DFT results

1. LiPoO2Br in P21/m, (010) surface plane, 4.1 Å film: r2SCAN+rVV10 E_vac − E_CBM 3.73 eV
2. Mo2PbCaO8 in I-4: AM05 me* 2.00 m₀